DFT results

## tetragonal Ti2CN (No. 123), B-for-C substitution (B_C), 1 in every 8 substituted
PET-MAD-S 1.6 (machine-learned potential) results
substitution energy: 0.96 eV

## rhombohedral MgCdTe2 (No. 160), Sb-for-Mg substitution (Sb_Mg), -2% biaxial strain in the (0001) plane (cubic {111}), 1 in 7 substituted
PBEsol results
remark: doubtful
substitution energy: 3.32 eV

## hexagonal BaAl2P2 (No. 194), Se-for-P substitution (Se_P), 1 in every 12 substituted
PBE results
substitution energy: -0.38 eV

## SnGeSi (P3m1), In substituting for Ge (next to 1 Ge and 3 Sn), 1 in 8
PET-MAD-S 1.6 (machine-learned potential) results
substitution energy: 0.64 eV

## tetragonal GeSi7 (No. 111), Sb-for-Ge substitution (Sb_Ge), -2.25% biaxial strain in the (001) plane, 1/4 doping
PBEsol results
substitution energy: 0.87 eV

## trigonal Cd3SSe2 (No. 164), P-for-S substitution (P_S), 1 in every 4 substituted
SevenNet-l3i5 (machine-learned potential) results
substitution energy: 1.45 eV

## Pb3S2Te (P-3m1), Se substituting for Te, 1 in 4
r2SCAN results
substitution energy: -0.36 eV

## orthorhombic KLaTi2O6 (No. 25), P-for-O substitution (P_O) (site 4 of 4), 1 in every 24 substituted
MACE-MPA-0 (machine-learned potential) results
substitution energy: 7.01 eV

## trigonal TaWS3Te (No. 156), vanadium-for-Ta substitution, 1 in every 4 substituted
SevenNet-0 (machine-learned potential) results
remark: doubtful: it includes the strain energy of another functional's geometry
substitution energy: 0.89 eV

## MgAl2 (I41/amd), Si substituting for Al, under +1.5% of biaxial strain in the (001) plane, 1 in 16
PET-OMAD-S (machine-learned potential) results
substitution energy: -0.03 eV

## GaAlBi2 (P1), P substituting for Bi (site 6 of 6), 1 in 12
r2SCAN results
substitution energy: -0.78 eV

## monoclinic In2Al3P4As (No. 8), Hf-for-In substitution (Hf_In), 1 in every 6 substituted
PBEsol results
substitution energy: 0.47 eV

## zinc-blende GaBi, Sn-for-Bi substitution (Sn_Bi), 1 in every 16 substituted
PBEsol results
substitution energy: -0.01 eV

## rhombohedral CdZn2S3 (No. 146), N-for-S substitution (N_S) (site 4 of 4), 1 in every 12 substituted
PET-OMat-S (machine-learned potential) results
substitution energy: 3.01 eV

## monoclinic ZrTi3Si4 (No. 6), Mg-for-Ti substitution (Mg_Ti) (site 2 of 3), 1 in every 12 substituted
PET-OMAD-S (machine-learned potential) results
substitution energy: 2.18 eV

## cubic Ir2Zn11 (No. 217), Ni-for-Ir substitution (Ni_Ir), 1 in every 4 substituted
PBEsol results
substitution energy: -0.05 eV

## ZrTiH4 (C2/m), W substituting for Zr, 1 in 4
MS2 results
remark: doubtful: it includes the strain energy of another functional's geometry
substitution energy: 3.01 eV

## trigonal Ge3Si (No. 156), In-for-Ge substitution (In_Ge) (site 2 of 6), 1 in every 24 substituted
rVV10 results
remark: doubtful: it includes the strain energy of another functional's geometry
substitution energy: 0.79 eV

## trigonal Cd5ZnSeTe5 (No. 156), As-for-Te substitution (As_Te) (site 4 of 5), 1 in every 15 substituted
AM05 results
remark: doubtful: it includes the strain energy of another functional's geometry
substitution energy: 1.34 eV

## rhombohedral SnSi7 (No. 146), Sb-for-Sn substitution (Sb_Sn), 1 in every 4 substituted
LDA results
remark: doubtful: it includes the strain energy of another functional's geometry
substitution energy: 0.30 eV

## HfGeO4 (I41/a), In substituting for Ge, 1 in 4
PBE results
substitution energy: 2.74 eV

## rhombohedral Mg3ZnO4 (No. 166), N-for-O substitution (N_O) (next to 3 Mg and 3 Zn), 1 in every 16 substituted
PBEsol results
substitution energy: 5.04 eV

## tetragonal Li3PSe4 (No. 121), Pb-for-Li substitution (Pb_Li) (site 2 of 2), 1 in every 12 substituted
PBE+D3(BJ) results
substitution energy: 2.94 eV

## ScSi2NbO8 (I-4m2), Hf substituting for Nb, 1 in 4
r2SCAN results
remark: doubtful: two programs disagree under PBEsol
substitution energy: -0.55 eV

## tetragonal Li5GaN2Te (No. 123), Sb-for-Te substitution (Sb_Te), 1 in every 4 substituted
PBE+D3 results
remark: doubtful: it includes the strain energy of another functional's geometry
substitution energy: 1.70 eV

## G-phase MnAl12, Ge-for-Al substitution (Ge_Al), 1 in every 24 substituted
LDA results
remark: doubtful: it includes the strain energy of another functional's geometry
substitution energy: 0.26 eV

## trigonal CuAl3 (No. 164), Ga-for-Al substitution (Ga_Al) (next to 9 Al and 3 Cu), 1 in every 27 substituted
LDA results
remark: doubtful: it includes the strain energy of another functional's geometry
substitution energy: 0.12 eV

## eta2-AlCu (No. 12), Co-for-Cu substitution (Co_Cu) (site 3 of 3), 1 in every 15 substituted
PBE results
remark: doubtful: it includes the strain energy of another functional's geometry
substitution energy: -0.70 eV

## triclinic InGa2Al3N6 (No. 1), Si-for-Ga substitution (Si_Ga) (site 2 of 2), 1 in every 4 substituted
LAK results
remark: doubtful: it includes the strain energy of another functional's geometry
substitution energy: 0.63 eV

## tetragonal Ga3As2Sb (No. 119), Zn-for-Ga substitution (Zn_Ga) (next to 4 As), 1 in every 15 substituted
PBE+D3(BJ) results
substitution energy: 0.49 eV

## rhombohedral Mg3TeO6 (No. 148), N-for-O substitution (N_O) (site 1 of 2), 1 in every 24 substituted
PBEsol results
substitution energy: 5.35 eV

## monoclinic WMo2SnTe8 (No. 6), Sb-for-Te substitution (Sb_Te) (site 8 of 8), 1 in every 16 substituted
PBE+D3(BJ) results
substitution energy: 0.50 eV